First-principles data

| formula | symmetry | theory | B0 [GPa] |
|---|---|---|---|
| La8AsTe4S3 | R-3m | r2SCAN+rVV10 | 69 |
| La2Au5Al5 | Pmmm | r2SCAN | 110 |
| Mg3PdAg2 | P4/mmm | r2SCAN | 79 |
| In11Ni6Nd5 | Cmmm | r2SCAN | 85 |
| In2Pd4Y3 | C2/m | r2SCAN | 88 |
| V3NbSe2S6 | Pmm2 | r2SCAN+rVV10 | 46 |
| AgLaSrS3 | C2/m | r2SCAN+rVV10 | 59 |
| NbPN3 | Amm2 | r2SCAN | 205 |
| C14H38N4NiO10 | P-1 | r2SCAN+rVV10 | 19 |
| BiSnPd2 | Pmmn | r2SCAN | 107 |
| Co5Zn2SiB2 | P4/mbm | r2SCAN | 238 |
| Ti6AuSn | Pm-3 | r2SCAN | 129 |